First-principles data

crystal  system  functional  remark  site-averaged silicon effective coordination number  average bond length around silicon [Å]  ⟨q<sub>Bader</sub>⟩ of Si [e]  mean Δ(bond vector) far from dopants [Å]
a free-standing (101) film of 6 cation layers cut from tetragonal (P42/nmc) Hf0.5Zr0.5O2  indexed on a 3.6 × 3.6 × 5.2 Å cell, Hf and Zr in alternate planes, bare, doped with 1 Si for Hf per 45 Å² cell, dopants in the outermost cation layer  r2SCAN+rVV10  not checked against measurements; the doped film is only metastable  3.9  1.639  3.19  0.01
freestanding HfO<sub>2</sub> membrane with (101) faces and 6 cation layers, derived from the tetragonal P42/nmc polymorph  indexed on a 3.6 × 3.6 × 5.2 Å cell, bare, doped with 1 Si for Hf per 45 Å² cell, dopants in the middle layers  r2SCAN+rVV10  not checked against measurements  4.0  1.689  3.20  0.09